DFT results

| formula | space group | system | method | result |
|---|---|---|---|---|
| BiSc₆As₂Se₃ | C2/m | - | r2SCAN | unscreened intraband plasma energy 3.31 eV; lowest of the three principal unscreened plasma energies 2.48 eV; energy of the lowest plasmon mode 17.47 eV; solar absorptance α_s (opaque) 59 %; T_lum (film thickness 10 nm) 46 %; hyperbolic window width 0.00 eV |
| Pb₂HgO₆S | P1̄ | - | r²SCAN with spin–orbit coupling | energy separation of the spin-split valence bands 0.00 meV; k-linear spin-splitting coefficient of the valence band 0.00 eV Å; spin splitting of the conduction band 0.00 meV; conduction-band spin-splitting coefficient α 0.00 eV Å |
| Cr₂PbK₂O₈ | R3̄m | - | r2SCAN | mean K Bader volume 18.0 Å^3; mean Pb Bader volume 20.8 Å^3; mean Cr Bader volume 7.0 Å^3; mean O Bader volume 15.6 Å^3 |
| Zn₂LiCsCl₆ | C2/c | - | r²SCAN+rVV10 shifted to the HSE06 gap | RI (long-wavelength limit) 1.68; ion-clamped dielectric constant 2.84; refractive index at 589 nm 1.71; birefringence Δn at long wavelengths 0.035; optical birefringence at 589 nm 0.037; reciprocal dispersive power 45 |
| SnH₂F₂ | P2₁ | 119Sn Mössbauer spectroscopy | r²SCAN+rVV10 | isomer shift (IS) at the Sn site relative to CaSnO₃ or SnO₂ 3.32 mm/s; nuclear quadrupole splitting of Sn 2.04 mm/s; principal component of the electric field gradient at the tin site -24.5 ×10²¹ V/m²; electric field gradient asymmetry η at the tin nucleus 0.16 |
| Ga₃Pt₄CaSr₂ | P4̄m2 | - | r2SCAN | average volume per atom 21.1 Å³/atom |
| Y₃La₅ | Pmmm | - | r2SCAN | bulk elastic modulus 28 GPa |
| HfPuSr₂N₄ | P2/m | - | r2SCAN | nearest-neighbour Hf–N distance 2.25 Å; nearest-neighbour Pu–N distance 2.36 Å; nearest-neighbour Sr–N distance 2.63 Å |
| RhKRb₂F₆ | I4/m | - | r2SCAN | unsigned quadrupole coupling constant (QCC) of K 0.296 MHz; highest K NQR frequency 0.148 MHz; principal component of the electric field gradient at the rhodium site 0.38 ×10²¹ V/m²; electric field gradient asymmetry η at the rhodium nucleus 0.00 |
| K₂S₂ | P6̄2m | - | r²SCAN+rVV10 | average volume per atom 29.8 Å³/atom |
| YIrGaAl4 | P4/mmm | - | r2SCAN | mean Y Bader volume 15.3 Å^3; mean Ir Bader volume 42.0 Å^3; mean Ga Bader volume 24.0 Å^3; mean Al Bader volume 11.2 Å^3 |
| Y₂PmK₃Se₆ | C2/m | - | r²SCAN+rVV10 | electron effective mass m_e* along the b direction 0.48 m_0; m_e* along a 0.48 m_0; m_e* (⊥ ab) 0.73 m_0 |
| CuPtMgY | F4̄3m | - | r2SCAN | absorption cross section per unit volume of a small sphere in water from 400 to 700 nm 35 μm²/μm³; absorption cross section per unit volume of a small sphere in water from 700 to 1350 nm 3.9 μm²/μm³ |
| NpNiBa₂S₅ | Cmc2₁ | - | r²SCAN+rVV10 shifted to the HSE06 gap | calculated onset–gap separation (E_onset − E_gap) 0.07 eV; E_onset (direct absorption, α = 10/μm) 2.53 eV; α_dir(589 nm) 1.8 per μm; ideal solar cell efficiency for a 0.5 μm thick absorber with direct absorption only 19.2 % |
| La8Co3Au2 | C2/m | - | r2SCAN | DOS(E_F) 0.94 per eV per atom |
| Cs3LaF6 | C2/m | - | r²SCAN with spin–orbit coupling | r2SCAN-calculated gap including spin-orbit effects 6.46 eV |